DFT results

We ran r²SCAN+SOC on Ta<sub>4</sub>Pd (space group I4/m, tetragonal) and found that its density of states within about 0.2 eV of the Fermi level is 0.846 states/eV per atom.
When C8H8Cl4 (space group P21/c) is calculated with HSEsol+SOC, the computed smallest direct gap is 4.938 eV and the hole mass (harmonic mean over directions) is 1.819 m_e.
We ran PBEsol on CdBiAsO5 (space group P-1) (-3% biaxial strain in the (001) plane) (remark: doubtful) and found that its hole mass (harmonic mean over directions) is 1.809 m_e.
We ran r²SCAN on CaPt<sub>6</sub>B<sub>2</sub> (space group P6/mmm, hexagonal) (P = 1.5 GPa) and found that its volume is 16.2 Å³/atom.
When Y<sub>4</sub>CNS<sub>2</sub> (space group P2/m, monoclinic) ((001)-plane biaxial strain: -0.8%) is calculated with PBEsol, the density of states within about 0.2 eV of the Fermi level is 0.211 states/eV per atom, the energy relative to the unstrained cell is 1.791 meV/atom and the mean in-plane stress, positive in tension is -2.018 GPa.
When molybdenum diarsenide (space group Cmc2<sub>1</sub>, orthorhombic) is calculated with sX-LDA, the computed band gap is 0.00 eV. Experimentally, MoAs2 (C2/m) has a band gap of 0 eV (a metal, no gap).
When BaNiCl<sub>6</sub> (space group R-3m, rhombohedral) is calculated with HSE06, the computed band gap is 1.04 eV.
We ran MACE-MPA-0 (machine-learned potential) on MnHfF<sub>6</sub> (space group R-3, rhombohedral) (remark: doubtful) and found that its shear modulus (Hill average) is 24.23 GPa, its Young's modulus (Hill average) is 66.48 GPa, its elastic constant C11 is 179.8 GPa, its elastic constant C12 is 39.79 GPa, its elastic constant C44 is 9.62 GPa and its Poisson's ratio (Hill average) is 0.372.
We ran PET-OMAD-S (machine-learned potential) on AgHg<sub>2</sub>GaSe<sub>2</sub>S<sub>2</sub> (space group P1, triclinic) and found that its bulk modulus is 56 GPa.
We ran MACE-MPA-0 (machine-learned potential) on Cr<sub>3</sub>Fe<sub>2</sub>Pt (space group P3m1, trigonal) and found that its formation energy is 0.21 eV/atom.
We ran PBEsol on SrBiPO<sub>6</sub> (space group P312, trigonal) and found that its formation energy is -1.91 eV/atom.
When Sc2Te (space group P63mc) is calculated with SevenNet-l3i5 (machine-learned potential), the bulk modulus is 46 GPa.